Calculated properties

compound & symmetry & case & theory & remark & result \\
\hline
wurtzite BeS & P6$_{3}$mc, #186 & ε$_{biax}$ = +2% in the (0001) plane & PET-MAD-S 1.6 (machine-learned potential) & - & volume 15 A^3/atom \\
SrAu$_{4}$Sb & F$\bar{4}$3m, #216 & - & mBEEF & - & volume 21 A^3/atom \\
Mg$_{2}$Sc$_{6}$O & Fm$\bar{3}$m, #225 & - & mBEEF & - & near-Fermi-level density of states (DOS, window half-width ≈ 0.2 eV) 0.944 states/eV per atom \\
HfTaNbAl9 & Fmm2 & - & r2SCAN & - & electron-phonon resistivity at 300 K 23 μΩ-cm \\
CdSnF$_{6}$ & P312, #149 & - & LDA & - & computed lowest direct band-gap energy E$_{dir}$ 3.976 eV \\
Ca$_{3}$MgTe$_{4}$ & Pm$\bar{3}$m, #221 & - & TM & - & E$_{form}$ -1.5 eV atom⁻¹ \\
La3In2Ga & P-3m1 & - & MACE-MPA-0 (machine-learned potential) & - & lowest optical phonon frequency at Γ (imaginary shown as negative) 52.54 cm^-1 \\
TiNbMoPt & F$\bar{4}$3m, #216 & - & HSE06 & - & lowest optical phonon frequency at Γ (imaginary shown as negative) 148.5 cm^-1 \\
Sr$_{2}$CaSnTe$_{2}$Se$_{2}$ & P2/m, #10 & +1.2% shear deformation between [001] and [010] & MACE-MPA-0 (machine-learned potential) & - & ΔE vs. the undeformed cell 0.341 meV/atom; shearing stress 0.279 GPa \\
PdRu$_{7}$Si$_{4}$ & I$\bar{4}$2m, #121 & - & PET-OMat-S (machine-learned potential) & - & E$_{form}$ -0.2 eV atom⁻¹ \\
Ti$_{3}$Te$_{2}$ & I4/mmm, #139 & with the lattice vectors of Hf$_{3}$Te$_{2}$ & HSEsol & - & near-Fermi-level density of states (DOS, window half-width ≈ 0.2 eV) 0.590 states/eV per atom \\
PbHfO$_{3}$ & R3m, #160 & under 15 GPa & PBEsol & without LO-TO splitting & highest optical phonon frequency at Γ 686 cm^-1 \\